OC(O)CCO/Ir(100) adsorption system by rev-vdW-DF2 → minimum bond length from adsorbed-species carbon to surface iridium 2.12 Å, minimum bond length from adsorbed-species oxygen to surface iridium 2.14 Å, d_max(O-C) within the adsorbate 1.38 Å, longest carbon-carbon bond length in the adsorbate 1.51 Å
SiMe3(NMe2) adsorbed on bare IrO2(110), coverage 0.83 per nm², intact by r2SCAN+rVV10 (remark: distant slab atoms move, so it may depend on the cell's size; the thin slab distorts; at best metastable, as a reacted form is lower in r2SCAN+rVV10) → min. d(C–Ir), adsorbate C to surface Ir 2.42 Å, min. d(N–Ir), adsorbate N to surface Ir 2.25 Å, min. d(H–Ir), adsorbate H to surface Ir 1.85 Å, largest Si-N bond length change, adsorbed minus free molecule 0.129 Å, largest C-H bond length change, adsorbed minus free molecule 0.051 Å, largest C-N bond length change, adsorbed minus free molecule 0.048 Å